Compound; Case; Functional; Remark; Initial-state average ICOHP of the back bonds to Co left unbroken, for surface Si that gains 1 added F neighbours [eV]; Post-modification mean ICOHP of surviving back bonds to Co at surface Si bonded to 1 added F [eV]
initially bare CoSi2(111), ending in a Si-Co-Si trilayer, after adsorbing 12.8 F per nm²; 1.10 nm^2 surface supercell; r2SCAN+rVV10; "a rebuilt layer, which a real surface needn't reach; from a provisional projection"; -2.43; -2.09